crystal, space group, system, functional, remark, result
the reaction Rh(acac)(cod)* → Rh(cyclo[CCH2CH2CHCHCH2CH2CH])(acac)* + H* on Rh(211), -, "acac: acetylacetonate, cod: 1,5-cyclooctadiene", optB88-vdW//rev-vdW-DF2, the same calculation in rev-vdW-DF2 missed its lab check, TS energy vs. gas-phase reactant -3.19 eV
amorphous ternary oxide containing indium and zinc in a mole ratio of 5 to 1, -, "O atom (bonded to 3 In at 2.11 Å), defect-free, quenched sample 5", HSE06 on r2SCAN geometries, such values missed their lab check; a learned potential made the glass, nuclear quadrupole coupling constant C_Q of ¹⁷O 3.54 MHz
low-cristobalite SiO2 (101) facet terminated by single silanols at 4.9/nm², -, "C atom (bonded to 3 H and C; one of 6 alike) of intact adsorbed Al(iPr)3, coverage 0.61 per nm²", HSE06 ΔSCF on r2SCAN+rVV10 geometries, not checked against measurements, "core-level C 1s binding-energy shift (relative to C bonded to 3 H and C in gaseous Al(iPr)3, a mean over 6 such atoms) -1.05 eV"
an extra La atom in amorphous Na2Si2O5, -, "charge +3, mean over cells", HSE06 on r2SCAN geometries, not checked against measurements; a learned potential made the glass; a saddle is unconfirmed; a lower path may be missing, diffusion barrier for 10 Å of travel starting at the global-minimum site 3.28 eV
aqueous cleavage of the Ge-O bond of Ge(OH)3-OSiH3 (a cluster model of SiGe's oxide) by oxalic acid, -, "3 further explicit waters, etchant at 1 mol/L, associative path", ωB97M-V/C-PCM//B3LYP-D4, this method missed its lab check, "ΔG‡(25 °C, largest rise from reactants or any earlier minimum) 61.0 kJ mol⁻¹; per-bond log10 TST rate (rate in s⁻¹) for 1 M etchant at T = 25 °C 2.1"
Re, P63/mmc, "free-standing 0.63 nm thick (10-11) film, 6 atomic layers, both faces Re-terminated and cut 0.35 Å above the next layer, 300 K, current along [11-2-3]", r2SCAN, not checked against measurements, ballistic conductance normalised to width 6.90 G₀/nm; ballistic conductance per unit cross-sectional area 0.846 ×10¹⁵ S/m²; ballistic conductance per unit area relative to bulk 0.606; fraction of bulk conductivity at the same constant scattering time 0.254
amorphous Ga2O3, -, "Ga atom (bonded to 4 O; 4.00 Å from the defect) at interstitial H (charge +1; as a hydroxyl; nearest metals Ga at 2.4 Å, Ga at 2.5 Å, Ga at 3.0 Å, Ga at 3.1 Å and Ga at 3.2 Å)", LAK on r2SCAN geometries, such values missed their lab check; a learned potential made the glass, ⁷¹Ga quadrupolar coupling constant C_Q 17.8 MHz
nitrogen substituting for oxygen near the interface of amorphous HfO2 on amorphous In3GaZn2O8, -, "0.5 Å into the amorphous In3GaZn2O8 from interface 1, at a site bonded to 1 Ga + 1 Hf + 1 Zn", HSE06, one site in one model, "net spin moment of the cell at charge +2 1 Bohr magnetons; d(N–O), shortest bond of the N atom, q = +2 1.302 angstrom; atomic charge of N in the intrinsic atomic orbital basis, charge state +2 -0.49 e; max. Hirshfeld spin per atom (N, q = +2) 0.45 Bohr magnetons"